First-principles data

Task: estimate the HSE06 ΔSCF on r2SCAN geometries result for the In_Hf-C_O complex in m-HfO2 (charge +3, on the O site with 3 Hf at 2.04 to 2.14 Å, atom: C with 3 O at 1.40 to 1.45 Å, 1 In at 2.15 Å and 2 Hf at 2.77 to 2.82 Å, part of the defect) (remark: such values missed their lab check).
Answer: C 1s binding energy minus that of interstitial carbon in charge state +4 -3.20 eV

Q: What does LC-ωPBE-D3(BJ)/SMD//B3LYP-D4 give for the aqueous oxidation of the Si-Si bond of Si(OH)3-Si(SiH3)3 (a cluster model of silicon) by peracetic acid (3 further explicit waters, etchant at 1 mol/L, multistep oxidation) (remark: this method missed its lab check; the change with temperature is unreliable)?
A: The log10(k_Eyring/s⁻¹) per bond at 80 °C with 1 mol/L etchant is -1.2.

Q: What does r2SCAN+rVV10 give for a gain peak (mostly the symmetric C-H stretch of CH3 bonded to N) in the infrared difference spectrum (after less before, reacting groups only, field normal to the surface, 20 cm-1 line width) of the step O-H* + Hf(NMe2)4 → O-Hf(NMe2)3* + HNMe2 on fully OH-covered Si-face 4H-SiC(0001) surface (one OH on each surface Si) (1.0 nm² cell) (remark: not checked against measurements; an idealized termination; the product may have lower forms)?
A: The increase in infrared intensity per cell (equivalent single line of the same height) is 71 km/mol.

Q: What does DFT (r2SCAN) give for an In atom (bonded to 6 O; 3.46 Å from the defect) at an O vacancy (charge +2; the missing O was bonded to 4 In; nearest metals In at 2.1 Å, In at 2.1 Å, In at 2.6 Å, In at 3.0 Å and In at 3.5 Å) in a-In2O3 (remark: not checked against measurements; a learned potential made the glass; without the cell's charged background, about 0.2 eV higher per unit of positive charge; with the core hole its sign may differ)?
A: The initial-state indium 1s core-electron binding energy minus its mean value in the film without defects is 0.04 eV and the initial-state In 1s core-level binding energy shift relative to the same atom in the defect-free structure is 0.19 eV.

Q: What does rev-vdW-DF2 give for the band of the O-H stretch of hydrogen-bonded OH bonded to Si (the higher in wavenumber of 2 such; one mode per cell) at the reacting site before the step O-H* + O-MoCl4* → (O)2MoCl3* + HCl (earlier: MoCl5 binds at O-H and loses Cl as HCl) on SiO2 (amorphous, surface OH: 4.1 nm⁻²) (1.5 nm² cell) (remark: one small patch, and a learned potential made the glass)?
A: The average length of the bonds undergoing the stretching vibration is 0.980 angstrom.

Task: estimate the optB88-vdW//rev-vdW-DF2 result for the reaction Ru(cymene)(chd)* → Ru(cyclo[C(CH(CH3)2)CHCHC(CH2)CHCH])(chd)* + H* on Ru(0001) precovered with 5.0 O per nm² (1.59 nm² cell, chd: 1,3-cyclohexadiene, cymene: p-cymene) (remark: the same calculation in rev-vdW-DF2 missed its lab check on clean surfaces' barriers).
Answer: activation energy from the adsorbed reactant 0.67 eV and ΔE_a,app (covered − clean), with gas-phase reference states 0.31 eV

Q: What does hybrid DFT (HSE06) give for interstitial Ag in alpha-Al2O3 in R-3c (net spin 2 μB at charge +3 and 1 μB at charge +2) (remark: the same atoms are lower as another defect; such values missed their lab check)?
A: The E(q = +3, R_eq of q = +2) − E(q = +3, R_eq of q = +3) is 1.13 eV, the S_HR in charge state +3, from the geometry of charge state +2 is 16, the energy of the effective phonon mode at charge +3, 1D configuration coordinate for the +3/+2 transition is 60 meV, the E(q = +2, R_eq of q = +3) − E(q = +2, R_eq of q = +2) is 1.23 eV, the S_HR in charge state +2, from the geometry of charge state +3 is 17 and the energy of the effective phonon mode at charge +2, 1D configuration coordinate for the +3/+2 transition is 62 meV.

Q: What does rev-vdW-DF2//r2SCAN+rVV10 give for the reaction Al(CH3)3(g) → Al(CH3)2* + CH3* (dissociative adsorption; Al(CH3)2 goes to the Sb atom and CH3 to the Ga atom) at two bonded surface atoms (bare Ga and bare Sb) on bare GaSb(110) (1.58 nm² cell) (remark: not checked against measurements)?
A: The precursor-state adsorption energy before reaction (negative = bound) is -0.58 eV and the reaction energy relative to the separated reactants is -0.83 eV.

Q: What does harmonic transition-state theory on r2SCAN+rVV10//rev-vdW-DF2 give for the reaction Ir(EtCp)(CO)2* → Ir(EtCp)(CO)* + CO* on Ir(111) precovered with 5.6 NH per nm² (1.61 nm² cell) (remark: the same calculation in rev-vdW-DF2 missed its lab check on clean surfaces' barriers; the layer has a lower arrangement that the search missed; the barrier may be too high, as the path starts above the reactants' lowest state; the layer rearranges into a higher form than its reference, and a lower one may exist; the search may have missed a lower arrangement of the layer; may be too fast, as any rise to the separated fragments isn't counted)?
A: The log₁₀ of the reaction probability per gas-surface collision at 300 °C, without blocking by the layer is 0.0.

Task: estimate the r2SCAN+rVV10 result for a shorted capacitor of polar (Pca21) Hf0.5Zr0.5O2 (001) between W(110) electrodes (8 cation planes thick, ordered alloy, bcc W strained to fit the film, abrupt single-domain model, polarization counted from cubic fluorite, with 1/2 F added for each outermost cation at its top interface, polarized away from the top interface) (remark: not checked against measurements).
Answer: out-of-plane electric field in the film (negative when opposite to the polarization) 3.6 MV/cm

Q: What does RPBE on rescaled r2SCAN geometries give for Cl migration by the interstitial mechanism in WC in P-6m2 (at rest Cl takes a site of C and pushes that atom out) (remark: not checked against measurements; the small cell strains the interstitial, raising its energy; the small cell strains the saddle, raising its energy; a lower path may have been missed)?
A: The activation barrier for 3D migration neglecting zero-point vibrational energy is 4.52 eV and the migration energy E_m for three-dimensional diffusion including r2SCAN ZPE is 4.51 eV.

Q: What does transition-state theory with Eckart tunneling on PW6B95-D3(BJ)//ωB97X-D3(BJ) give for the metathesis reaction WH2Br3 + SiH4 → WH3Br2 + SiH3Br in the gas phase (remark: not checked against measurements; strong spin-orbit coupling is left out)?
A: The log₁₀ of the second-order rate constant (cm³ molecule⁻¹ s⁻¹) in the infinite-pressure limit at 100 °C is -22.1, the log₁₀ of the second-order rate constant (cm³ molecule⁻¹ s⁻¹) in the infinite-pressure limit at 200 °C is -20.4, the log₁₀ of the second-order rate constant (cm³ molecule⁻¹ s⁻¹) in the infinite-pressure limit at 300 °C is -19.2 and the log₁₀ of the second-order rate constant (cm³ molecule⁻¹ s⁻¹) in the infinite-pressure limit at 400 °C is -18.4.